Crystal; Space group; System; Method; Remark; Result
Ca1 F4 Pd1; I4/mcm, No. 140; neutral F monovacancy, under fluorine-rich conditions; r2SCAN; -; "E_f (unrelaxed) 4.74 eV; ΔM_tot 1 Bohr magnetons"
AgInGeTe4; I-4; F on Te's site, in the growth that favours it most; r²SCAN+rVV10 with HSE06 band edges; -; ΔH_f (E_F = E_VBM + E_g/2) 1.35 eV
PNF2; Cmc21; N vacancy; r²SCAN+rVV10 with HSE06 band edges; -; "donor level (+1/0) above E_v 3.21 eV; donor ionization energy (+1/0) 4.45 eV; acceptor ionization energy (0/-1) 3.88 eV; acceptor level (0/-1) below E_c 3.78 eV"
4H-BaRuO3; P63/mmc; (10-10) surface, ending in half a plane of Ba2O2 over 2 O; r2SCAN; -; "outward displacement of the outermost O atoms relative to the slab centre -0.26 Å; outward displacement of the outermost Ba atoms relative to the slab centre -0.28 Å"
arsenic monosulfide; Pbcn, No. 60; S monovacancy, 8d (0.11, 0.39, 0.54), at the defect's most favourable chemical potentials; r²SCAN+rVV10 with HSE06 band edges; -; "formation energy at the VBM for charge state 0 0.52 eV; formation energy at the VBM for charge state -2 3.26 eV"
Cr2TiTe6; C2/m; (40-1) surface, ending in Te over Te, Cr, Te and Ti; r²SCAN+rVV10; -; direction-averaged surface stress (tensile positive) 0.4 N/m
AcTeI; Pmmn; -; r²SCAN+rVV10; -; "geometric thickness of one layer (without vdW radii) 7.28 Å; bulk interlayer spacing 8.76 Å; minimum interatomic separation between neighbouring layers 4.27 Å"
Bi1 Mg1 Sb1 Sr2; Cmc2₁, No. 36; (0 1 0) facet, outermost layer Sr, subsurface Sb; r²SCAN+rVV10; -; direction-averaged surface stress (tensile positive) -0.3 N/m
2H-copper(I) aluminate; P6₃/mmc, No. 194; (21-30) facet, outermost layer CuO₂, subsurface 2 Al, from the bulk band edges; HSE06; -; EA 1.95 eV
wurtzite CdSe; P63mc; N on Se's site, in the growth that favours it most; r²SCAN+rVV10 with HSE06 band edges; further charges may be stable; ΔH_f (E_F = E_VBM + E_g/2) 2.93 eV
ZrSiO4; I41/amd; Al on Si's site next to Al on Si's site; HSE06; the host may rearrange around Al_Si–Al_Si(+1); E_b ((Al_Si–Al_Si)• formed from Al_Si× + Al_Si•, isolated defects minus complex) 1.11 eV
Y0.625Ca0.375TiO3; Pnma; random alloy; r²SCAN+U; -; "⟨d_NN(Y–O)⟩ 2.43 Å; ⟨d_NN(Ca–O)⟩ 2.50 Å"
monoclinic hafnium dioxide; -; Al-S pair (Al_Hf–S_O); HSE06; a level of Al_Hf–S_O may be missing; "metastable transition level (+4/+3) above E_v 0.17 eV; metastable transition level (+4/+3) below E_c 5.52 eV; metastable triple donor level (+3/+2) above E_v 3.48 eV; metastable triple donor level (+3/+2) below E_c 2.21 eV; metastable double donor level (+2/+1) above E_v 1.61 eV; metastable double donor level (+2/+1) below E_c 4.08 eV"
Ag1 La2 N1 Ru1; P4/mmm, No. 123; neutral Ru monovacancy, under ruthenium-rich conditions; r2SCAN; -; "E_f (unrelaxed) 2.25 eV; ΔM_tot 0.0 Bohr magnetons"
B6 Fe21 Mn2; Fm-3m, No. 225; (1 1 0) facet, outermost layer Mn₂Fe₇B₂, subsurface Fe; r2SCAN; -; E_vac − E_F 4.38 eV
Cr1 S3 Si1; R-3, No. 148; -; HSE06; -; calculated 1L band gap 2.61 eV